{"compound": "Ge2ZrTiO8", "space_group": "P2", "method": "PBE", "cell volume per atom [Å³/atom]": 12.0}
{"compound": "IrSbTe", "space_group": "Pca2_1", "method": "PBEsol", "cell volume per atom [Å³/atom]": 21.9}
{"compound": "Na2CuO2", "space_group": "Immm", "method": "RPBE", "remark": "doubtful", "cell volume per atom [Å³/atom]": 14.2}
{"compound": "BaSrZrSnO6", "space_group": "F-43m", "method": "PBEsol", "cell volume per atom [Å³/atom]": 14.1}